When the Fe_V defect in CV2 (space group P-3m1, no. 164) (substitution level 1/18) is calculated with MACE-MPA-0 (machine-learned potential), the substitution energy is 0.79 eV. We ran MS0 on the Fe_Zn defect (site 3 of 4) in MgZn2O3 (space group Amm2, no. 38) (substitution level 1/8) (remark: doubtful: it includes the strain energy of another functional's geometry) and found that its substitution energy is 0.57 eV. We ran PET-MAD-S 1.6 (machine-learned potential) on Po substituting for Se (next to 1 Be) in MgBeSe2 (space group Cm) (1 in 24) and found that its substitution energy is 2.00 eV. When the Ag_Ir defect in Ca2RuIrSn4 (space group Amm2, no. 38) (substitution level 1/4) is calculated with HSE, the substitution energy is 1.23 eV. When the Cl_Se defect (next to 1 Mn, 1 Nb and 2 V) in NbVMnSe4 (space group P1, no. 1) (substitution level 1/16) is calculated with r²SCAN (remark: doubtful: the cells may differ in a second way, such as a distortion that only some of them made, so their differences needn't come from the stated change), the substitution energy is -0.53 eV. We ran GGA-PBEsol on the Sn_Bi defect in Ag4BiSb (space group F-43m, no. 216) (substitution level 1/4) (remark: doubtful) and found that its substitution energy is -0.15 eV. We ran r²SCAN+rVV10 on the Ti_Bi defect in BaCuBiTe3 (space group P-1, no. 2) (substitution level 1/6) (remark: doubtful: it includes the strain energy of another functional's geometry) and found that its substitution energy is -1.39 eV. When the Hf_Zr defect (site 2 of 2) in hexagonal ZrPt3 (substitution level 1/8) is calculated with WC (remark: doubtful: it includes the strain energy of another functional's geometry), the substitution energy is -0.17 eV. When Cd substituting for Ca in Ca2Pd6As3 (space group P31m) (1 in 6) is calculated with r²SCAN, the substitution energy is 2.72 eV. When Br substituting for C in tetragonal YC2 (space group I4/mmm) (1 in 16) is calculated with r²SCAN-L (remark: doubtful: it includes the strain energy of another functional's geometry), the substitution energy is 2.67 eV. We ran HSE on the Pb_Sn defect in CaLaPt4Sn2 (space group P-6m2, no. 187) (substitution level 1/8) (remark: doubtful: it includes the strain energy of another functional's geometry) and found that its substitution energy is 0.86 eV. When Te substituting for Cl in Sr3SiCl2 (space group C2/m) (1 in 10) is calculated with SCAN+rVV10 (remark: doubtful: it includes the strain energy of another functional's geometry), the substitution energy is 0.97 eV. We ran DFT-LDA on the Pb_Al defect (9-fold site) in La3Cu2Al3 (space group P21/m, no. 11) (substitution level 1/12) (remark: doubtful: it includes the strain energy of another functional's geometry) and found that its substitution energy is -0.34 eV. We ran r²SCAN on the Bi_Se defect in a sheet of stannic selenide (substitution level 1/24) and found that its substitution energy is 2.07 eV. We ran GGA-PBEsol on the Ru_Al defect (site 2 of 2) in D022 vanadium trialuminide (space group I4/mmm, no. 139) (substitution level 1/27) and found that its substitution energy is 0.62 eV. When Zr substituting for Sr in BaSrMgTaO6 (space group F-43m) (1 in 4) is calculated with r²SCAN+SOC (remark: doubtful: it includes the strain energy of another functional's geometry), the substitution energy is -4.20 eV.